Computed values

orthorhombic IrCoW₅Mo (Pmm2, No. 25)
functional: PBE
formation energy: 0.06 eV atom⁻¹